We ran r²SCAN+SOC on Au2Pt (No. 12) ([100] axis strained uniaxially by +2.4%) and found that its density of states within about 0.2 eV of the Fermi level is 0.480 states/eV per atom and its uniaxial stress, positive in tension is 1.306 GPa.
When VAg (P4/nmm) (at 16 GPa) is calculated with r²SCAN-L, the density of states within about 0.2 eV of the Fermi level is 0.950 states/eV per atom and the mean Fermi velocity is 3.196 10⁵ m/s.
When NiZnGa (P42/mmc) is calculated with HSE, the density of states within about 0.2 eV of the Fermi level is 0.270 states/eV per atom.
When PdAuY2 (No. 225) is calculated with LDA+SOC, the density of states within about 0.2 eV of the Fermi level is 0.716 states/eV per atom and the mean Fermi velocity is 5.010 10⁵ m/s.
When ZnCa (No. 63) is calculated with r²SCAN, the density of states within about 0.2 eV of the Fermi level is 0.747 states/eV per atom and the mean Fermi velocity is 4.970 10⁵ m/s.
When SnHfS2Te2 (No. 156) ([11-20] axis strained uniaxially by +3%) is calculated with rev-vdW-DF2, the density of states within about 0.2 eV of the Fermi level is 0.285 states/eV per atom, the energy relative to the unstrained cell is 3.845 meV/atom and the uniaxial stress, positive in tension is 1.636 GPa.
We ran HISS+SOC on VWCu2 (Cmmm) (on the lattice of VWIr2) and found that its density of states within about 0.2 eV of the Fermi level is 0.671 states/eV per atom and its mean Fermi velocity is 3.415 10⁵ m/s.
When CuPtAg (No. 129) (same cell size and shape as CoPtCu) is calculated with PBEsol+SOC, the density of states within about 0.2 eV of the Fermi level is 0.397 states/eV per atom.
We ran LDA (VWN) on ScSe (P63/mmc) and found that its density of states within about 0.2 eV of the Fermi level is 0.486 states/eV per atom.
When AgSn (Cmcm) is calculated with HISS+SOC (remark: doubtful: it relaxed to a cell whose proportions differ from the given one's by over 8%), the density of states within about 0.2 eV of the Fermi level is 0.315 states/eV per atom and the mean Fermi velocity is 11.03 10⁵ m/s.
We ran HISS on Zn6Ru (No. 225) and found that its density of states within about 0.2 eV of the Fermi level is 0.315 states/eV per atom.
We ran SOGGA on Zn2PdY3 (No. 164) and found that its density of states within about 0.2 eV of the Fermi level is 0.572 states/eV per atom.